DFT results

Compound, Space group, System, Functional, Remark, CBM effective mass [m₀]
scandium aluminum nitride ScAlN2, "P3m1, No. 156", biaxially strained by -3% in the (0001) plane, PBEsol, doubtful, 0.83
Ruddlesden-Popper Sr2TiO4, I4/mmm, "-3% biaxial strain in the (001) plane, other dimensions held", r²SCAN, doubtful, 0.60
zinc-blende beryllium telluride, -, -0.5% axial strain in the [111] direction, PBEsol, -, 0.34
lithium indium gallium telluride Li2InGaTe4, "I-4, No. 82", -, PBEsol, -, 0.21
gallium aluminum phosphide GaAlP2, "R3m, No. 160", with the lattice vectors of InAlP2, TPSS, -, 0.10
gallium aluminum nitride GaAlN2, "R3m, No. 160", biaxially strained by -1.6% in the (0001) plane, r²SCAN, -, 0.25
Na2Te, Fm-3m, -, r²SCAN, -, 0.24
rock-salt MgS, Fm-3m, -, vdW-DF-cx, -, 0.33
InAlPAs, "Pmm2, No. 25", biaxially strained by -1.5% in the (001) plane, r2SCAN+D4, -, 0.30
magnesium lead selenide MgPbSe2, "R-3m, No. 166", -, GLLB-SC, -, 0.28
Li4Zn3CdAs4, P-43m, -, PBEsol, -, 0.04
Ca3NSb, Pm-3m, -, revPBE+D3(BJ), -, 0.15